compound & symmetry & case & functional & remark & result \\
\hline
InY₆Ge₂Te₃ & No. 12 & - & r2SCAN+rVV10 & - & number of electrons in occupied 4d states per Y atom 2.0; normalized first moment of the occupied Y 4d projected density of states about E_F -2.28 eV; number of electrons in occupied 5s states per In atom 1.3; normalized first moment of the occupied In 5s projected density of states about E_F -5.30 eV; number of electrons in occupied 5p states per In atom 2.4; normalized first moment of the occupied In 5p projected density of states about E_F -0.97 eV \\
AlCsGeO₄ & No. 44 & - & r2SCAN & - & electron effective mass along [001] 0.41 m_0; electron effective mass along a 0.42 m_0; b-axis electron effective mass 0.46 m_0 \\
Ga₃Ba₃Si₂ & No. 63 & - & r2SCAN & - & electronic density of states at the Fermi level N(E_F) 0.29 per eV per atom \\
Co₂V₂Y & No. 139 & - & r2SCAN & - & 400–700 nm absorption cross section per volume of a sphere in water in the small-particle limit 10 μm²/μm³; 700–1350 nm absorption cross section per volume of a sphere in water in the small-particle limit 4.6 μm²/μm³ \\
Al₉IrBa & No. 194 & - & r2SCAN & - & ħω_p 3.51 eV; Fermi-surface rms average of v_F 4.81 ×10⁵ m/s; ρλ 22.8 ×10⁻¹⁶ Ω m²; smallest intraband plasma frequency 3.49 eV; maximum plasma frequency 3.55 eV; resistivity × MFP along the best axis 22.8 ×10⁻¹⁶ Ω m² \\
Bi3InMo2O12 & C2/c & - & r2SCAN shifted to the HSE06 gap & - & n (E ∥ b, λ = 589 nm) 2.31; principal refractive index at 589 nm (axis inclined 13° to c) 2.35; index of refraction at 28° to the a-axis for a wavelength of 589 nm 2.38 \\
Sn₉La₂Ca & No. 123 & 119Sn Mössbauer spectrum & r2SCAN & - & site-averaged isomer shift δ_IS (CaSnO₃ or SnO₂ reference) 2.51 mm/s \\
Sn₂PuLiSe₄ & No. 10 & - & r2SCAN+rVV10 & - & total magnetic moment per atom 0.00 μB/atom \\
BiZnAu₄La₂ & No. 164 & - & r2SCAN & - & density of states at the Fermi energy including spin-orbit interaction 0.32 per eV per atom \\
MnTaO3F & P-1 & - & r2SCAN+U & - & elastic stiffness C45 0.1 GPa; elastic stiffness C46 -0.1 GPa; elastic stiffness C56 -2.0 GPa \\
Ga₄Rh₃NiY₂ & No. 115 & - & r2SCAN & metallic, and in good metals electrons carry most of the heat & K/μ 4.41; longitudinal sound velocity v_L 4.70 km/s; speed of sound (transverse waves) 1.96 km/s; average speed of sound 2.22 km/s; Debye temp. 255 K; minimum lattice thermal conductivity 0.72 W/mK \\
MnSr₂As₂ & No. 72 & - & r2SCAN+rVV10 & - & conduction-band density-of-states effective mass 0.58 m_0; effective density of states for electrons at T = 300 K 1.1e+19 per cm³; separation between the lowest conduction band and the next one of the same spin 0.08 eV; m_h* 1.5 m_0; hole density-of-states effective mass 3.0 m_0; 300 K effective density of valence-band states N_V 1.3e+20 per cm³ \\
TaTiBa₂O₆ & No. 71 & - & r2SCAN+U shifted to the HSE06 gap & - & calculated energy difference ΔE (absorption onset minus band gap) 0.61 eV; direct absorption onset at α = 10 μm⁻¹ 2.75 eV; coefficient of direct absorption for 589 nm light 3.3 per μm; photovoltaic efficiency limit of a 0.5 μm film from direct optical transitions 14.2 % \\
C₂₆H₁₈N₄ & No. 2 & - & HSE06 & - & calculated band gap 1.13 eV \\
C12H26Cl4N2O2Pt & P-1 & - & r2SCAN+rVV10 & - & cohesive energy with SOC 4.14 eV atom⁻¹ \\
Sr2Ga2Ge3 & Cmcm & - & r2SCAN & - & CIELAB lightness 79; CIELAB a* (+ red, − green) 0.00; CIE b* 3; CIE 1976 a,b chroma 3 \\
Hf₂Sc₂N₃ & No. 12 & - & r2SCAN & - & optical reflectivity R at 450 nm 50 %; optical reflectivity R at 550 nm 55 %; optical reflectivity R at 633 nm 52 %; optical reflectivity R at 650 nm 51 % \\
NdGdS3 & Cmcm & - & r2SCAN & - & d_NN(Gd–S) 2.69 Å; d_NN(Nd–S) 2.79 Å \\
Al₂La₄Ca & No. 166 & - & r2SCAN & - & heat of formation -0.22 eV atom⁻¹ \\
Sn₃CoCu₂S₈ & No. 166 & - & r2SCAN & - & spontaneous magnetization 0.043 T; spin polarization ratio at the Fermi level 100 % \\
V₂S₃ & No. 14 & - & r2SCAN & - & elastic stiffness C46 9.0 GPa \\
AlZn₅Ni₆ & No. 10 & - & r2SCAN & - & ħω_p 6.10 eV; Fermi-surface rms average of v_F 7.66 ×10⁵ m/s; ρλ 10.7 ×10⁻¹⁶ Ω m²; smallest intraband plasma frequency 5.15 eV; maximum plasma frequency 7.64 eV; resistivity × MFP along the best axis 6.97 ×10⁻¹⁶ Ω m² \\
ThLiRbO₃ & No. 63 & - & HSE06 & - & calculated minimum direct band gap 5.47 eV; calculated E_g^SOC 4.99 eV; calculated smallest direct gap including spin–orbit coupling (SOC) 5.17 eV \\
RhZn₃Tl₂F₁₂ & No. 12 & - & r2SCAN & - & mean atoms-in-molecules (AIM) basin volume for Tl 34.4 Å^3; mean atoms-in-molecules (AIM) basin volume for Zn 8.6 Å^3; mean atoms-in-molecules (AIM) basin volume for Rh 10.6 Å^3; mean atoms-in-molecules (AIM) basin volume for F 14.6 Å^3 \\